Calculated properties

| Compound | Theory | Remark | Result |
|---|---|---|---|
| gas-phase reaction SnMe3I → SnMe3 + I | a collision-limit estimate on ωB97M(2)//PBE0-D3(BJ) | not checked against measurements | log10 of an upper bound on the high-pressure rate constant in s⁻¹ (200 °C) -16.5; log10 of an upper bound on the high-pressure rate constant in s⁻¹ (300 °C) -10.8; log10 of an upper bound on the high-pressure rate constant in s⁻¹ (400 °C) -6.7 |
| reaction AlH2(Cp)* → AlH2* + (Cp)* on Al/Ir-terminated IrAl(110) | rev-vdW-DF2 | the barrier may be far too high, as the path may not begin at the reactant's lowest pose | Al-C distance in the transition state (breaking bond) 2.86 Å; magnitude of the transition state's imaginary frequency (rigid slab) 95 cm-1; net Bader charge on the adsorbate in the transition state -0.36 e; zero-point correction to the forward barrier -0.01 eV |